Simulation summary

Calculations on In6NbSbTe4 in C2/m with DFT (r2SCAN) (remark: without LO-TO splitting) yield a highest phonon wavenumber at q = 0 (without LO–TO splitting) of 176 cm-1.

Calculations on BeZn2SeTe2 in P63mc with MACE-MPA-0 (machine-learned potential) (remark: without LO-TO splitting) yield a highest phonon wavenumber at q = 0 (without LO–TO splitting) of 482 cm-1.

Calculations on BSeCl in Amm2 (-1% uniaxial strain along [010]) with DFT (LDA) (remark: without LO-TO splitting) yield a highest phonon wavenumber at q = 0 (without LO–TO splitting) of 988 cm-1.

With DFT (r2SCAN), we obtain for the palladium indium antimonide Pd9InSb2 in P-3m1 (remark: without LO-TO splitting) a highest phonon wavenumber at q = 0 (without LO–TO splitting) of 196 cm-1.

Calculations on the scandium nitride Sc4N3 in I4/mmm with SevenNet-0 (machine-learned potential) (remark: without LO-TO splitting) yield a highest phonon wavenumber at q = 0 (without LO–TO splitting) of 542 cm-1.

Calculations on the tungsten chloride WCl3 in R-3c with DFT (r2SCAN) (remark: doubtful: a missing or small moment may come from starting with too little spin, or none; without LO-TO splitting) yield a highest phonon wavenumber at q = 0 (without LO–TO splitting) of 374 cm-1.

Calculations on the Ba-Sr-Ag-Bi compound BaSrAgBi in F-43m with PBEsol+D3 (remark: without LO-TO splitting) yield a highest phonon wavenumber at q = 0 (without LO–TO splitting) of 102 cm-1.

Calculations on the Ta-Ru-Rh-Al compound TaRu3RhAl3 in Amm2 with DFT (PBEsol) (remark: without LO-TO splitting) yield a highest phonon wavenumber at q = 0 (without LO–TO splitting) of 340 cm-1.